PET-MAD-S 1.6 (machine-learned potential) predicts that a neutral Al vacancy in Ta2Ir2AlSb [Fdd2] (24-atom cell, from the pure elements) has a defect formation energy of 4.04 eV.
PBEsol predicts that the (110) surface of Nb5Mo3 [P4/mmm] (11.3 Å film) has a surface energy of 2.71 J/m².
r²SCAN predicts that the (010) surface of Au4ZnGe [Fddd] (6.7 Å film) has a work function of 4.85 eV.
vdW-DF gives the tetragonal GaZn4Ca5(101) surface [P4/mmm] (film 7.1 angstroms in thickness) a density of states within about 0.2 eV of the Fermi level of 0.782 states/eV per atom.
HSE06 gives a neutral Ti-site vacancy (VTi) in tetragonal GaTiMg2 [P4/mmm] (simulation box of 32 atoms) a density of states within about 0.4 eV of the Fermi level of 0.405 states/eV per atom.
r²SCAN+D3(BJ) predicts that a neutral W-site vacancy (VW) (next to 6 Se) in trigonal W2Ta2SSe7 [P3m1] (simulation box of 48 atoms) has a density of states within about 0.4 eV of the Fermi level of 0.472 states/eV per atom.
r²SCAN predicts that a neutral vanadium-on-Ir antisite defect (next to 10 Ir and 2 V) in cubic Ir7V [Fm-3m] (32-site supercell, μ_Ir at the Ir-rich limit) has a defect formation energy of 1.14 eV.
optB88-vdW predicts that the tetragonal CoIrCaSi2(100) surface [I-4m2] (film 7.9 angstroms in thickness) has a density of states within about 0.2 eV of the Fermi level of 0.501 states/eV per atom.
PBEsol predicts that substitutional S on the Sb site (SSb) (next to 1 In and 5 Sn) in tetragonal Sn2InSb3 [I4/mmm] (substitution level 1/15) (remark: doubtful) has a density of states within about 0.4 eV of the Fermi level of 0.464 states/eV per atom.
HSE06 gives Nb3Ru [Cmcm] a density of states within about 0.2 eV of the Fermi level of 0.448 states/eV per atom.
PBEsol predicts that the orthorhombic AlNi3(001) surface [Pmmn] (film 12.8 angstroms in thickness) has a surface energy of 2.18 J/m².
MGGAC gives monoclinic GaAl3InSb5 [Cm] an onset of strong absorption (10 per μm) of 2.696 eV, a reflectance at 589 nm of 31.25 %, a refractive index at 589 nm of 3.535, a refractive index at 193 nm of 1.004 and an extinction coefficient at 193 nm of 2.385.
PBEsol+DMFT predicts that the neutral O interstitial (O_i) in tetragonal Sn2Pd9Fe [P4/mmm] (simulation box of 24 atoms) has a largest lasting moment of a d shell in the paramagnet of 2.908 μB and a largest instantaneous moment of a d shell of 3.009 μB.
PBEsol gives rhombohedral ordered YGa1.5Al1.5 [R-3m] an elastic constant C33 of 140.6 GPa, an elastic constant C44 of 61.31 GPa, a Poisson's ratio (Hill average) of 0.256, a longitudinal speed of sound in a polycrystal of 5.065 km/s, a transverse speed of sound in a polycrystal of 2.900 km/s and an elastic Debye temperature of 360.6 K.
r²SCAN predicts that orthorhombic IrNb8 [Fmmm] has an energy of formation of -0.21 eV per atom.
r²SCAN predicts that the rhombohedral Sn2Zn2LaMg2(11-20) surface [R-3m] (film 4.7 angstroms in thickness) has a density of states within about 0.2 eV of the Fermi level of 0.490 states/eV per atom.
TASK predicts that a neutral Se-site vacancy (VSe) (6-fold site) in monoclinic La2Se3 [P2_1/m] (simulation box of 30 atoms) has a calculated gap between filled and empty levels of 0.000 eV.
PBEsol gives hexagonal PdTi2N [P6_3/mmc] (remark: without LO-TO splitting) a top optical phonon of 602 cm⁻¹.
PBEsol gives the orthorhombic Li2KAs(100) surface [Pmmn] (film 8.9 angstroms in thickness) a surface energy of 0.58 J/m².
r²SCAN predicts that the rhombohedral AlYCO(11-20) surface [R-3m] (film 3.4 angstroms in thickness) has a surface energy of 1.53 J/m².
vdW-DF3-opt2 gives the monoclinic Zn2Ba3Ge4(110) surface [C2/m] (film 8.2 angstroms in thickness) a work function of 3.16 eV.
r²SCAN+SOC predicts that substitutional Zn on the Cu site (ZnCu) in monoclinic SnHgCu2S2Te2 [C2] (substitution level 1/8) (remark: doubtful: it includes the strain energy of another functional's geometry) has a substitution energy of -0.19 eV.
r²SCAN+D3(BJ)-ATM gives the (11-20) surface of Cd3Hg2SeTe4 [R3m] (6.8 Å film) a surface energy of 0.33 J/m².
rVV10 predicts that substitutional Sn on the Hf site (SnHf) in CdI2-type HfTe2 (substitution level 1/9) has a substitution energy of 2.30 eV.